First-principles data

DFT-r2SCAN gives tetragonal Mg6AgZn in I4/mmm an unscreened free-electron (Drude) plasma energy of 7.08 eV, a minimum principal-axis bare plasma energy ħω_p,min of 6.84 eV, a lowest plasmon energy of 10.73 eV, a localised surface plasmon Q factor (−ε_1/ε_2) for 633 nm light of 2.0, a solar absorptance α_s (opaque) of 14 % and a luminous transmittance of a 10 nm thick film of 19 %.